DFT results

According to HSE06, PtCd5 in Cmmm has a near-Fermi-level density of states (DOS, window half-width ≈ 0.2 eV) of 0.246 states/eV per atom.

At the PBEsol level, RuCuP in No. 216 shows an average volume per atom of 13.2 Å³/atom.

At the PBEsol level, CaSiAs₂ in No. 122 shows a formation enthalpy of -0.57 eV/atom.

According to PBEsol, Rb₂K₂Sr₃CaSb₄ in No. 42 (remark: without LO-TO splitting) has a highest optical phonon frequency at Γ of 184 cm^-1.